[r²SCAN+rVV10 with HSE06 band edges] P-3m1 CaI2(0001) on P-3m1 CaCd2Sb2(0001): valence-band offset (CaI2 minus CaCd2Sb2) = -3.69 eV, conduction-band offset (CaI2 minus CaCd2Sb2) = 0.00699 eV
[r²SCAN] Ti3W2B4 (Immm): V/N = 11.0 A^3/atom
[r²SCAN+rVV10 with HSE06 band edges] film of InN(10-10) on perovskite CaSnO3(010): valence-band offset (InN minus CaSnO3) = 1.90 eV, conduction-band offset (InN minus CaSnO3) = -1.63 eV
[r²SCAN] dihafnium silicide (#140): bulk modulus B = 148 GPa
[r²SCAN+rVV10 with HSE06 band edges] film of CeO2(111) on trigonal La2O3(0001): valence-band offset (CeO2 minus La2O3) = 0.277 eV, conduction-band offset (CeO2 minus La2O3) = -1.52 eV
[r²SCAN+rVV10 with HSE06 band edges] film of TiO2(101) (I4_1/amd) on HfS2(0001): valence-band offset (TiO2 minus HfS2) = -1.58 eV, conduction-band offset (TiO2 minus HfS2) = 0.163 eV
[HSE06 with r²SCAN's spin-orbit shift] monolayer MoxW1−xSe2 (x = 0.5) stacked on monolayer HfS2: computed energy gap of HfS2 = 2.01 eV, computed energy gap of Mo0.5W0.5Se2 = 1.76 eV
[r²SCAN] potassium tantalate (#221): bulk modulus B = 209 GPa; vs experimental value: bulk modulus 230 GPa
[r²SCAN+rVV10 with HSE06 band edges] film of BaF2(110) on GeS(100), fit 2: valence-band offset (BaF2 minus GeS) = -3.75 eV, conduction-band offset (BaF2 minus GeS) = 3.40 eV
[HSE] Zr5Si3O (#193): computed bandgap energy = 0.00 eV
[r²SCAN+rVV10] Ge(111) on top of CaO(100): separation work = 0.801 J/m², shortest interatomic distance across the interface = 1.93 Å, interface dipole = 3.35 eV
[r²SCAN+rVV10 with HSE06 band edges] film of CdTe(110) on ZnSe(110): valence-band offset (CdTe minus ZnSe) = 0.489 eV, conduction-band offset (CdTe minus ZnSe) = -0.561 eV; vs experimental value: the interface of ZnSe with CdTe: valence band offset 0.2 eV (in size, (100) face, ZnSe on CdTe(100), photoemission), conduction band offset 0.96 eV (in size, (100) face, ZnSe on CdTe(100), photoemission)
[r²SCAN+rVV10] LiI(100) on top of CsF(100): separation work = 0.169 J/m², shortest interatomic distance across the interface = 3.96 Å, interface dipole = 0.473 eV
[r²SCAN+rVV10 with HSE06 band edges] Pm-3m SrTiO3(110) on R3m BaTiO3(11-20): valence-band offset (SrTiO3 minus BaTiO3) = 0.0384 eV, conduction-band offset (SrTiO3 minus BaTiO3) = -0.293 eV; vs experimental value: the interface of SrTiO3 with BaTiO3: valence band offset 0 eV (in size)
[HSE06 with r²SCAN's spin-orbit shift] monolayer ZrS2 stacked on monolayer phosphorene (remark: unreliable, as it has next to no gap): computed energy gap of phosphorene = 1.55 eV, computed energy gap of ZrS2 = 1.98 eV
[r²SCAN+rVV10 with HSE06 band edges] IrGe(001) on CaS(100) (remark: this method failed a lab check: a barrier's change between two metals on one substrate): Schottky barrier height for electrons = 1.23 eV, Schottky barrier height for holes = 2.16 eV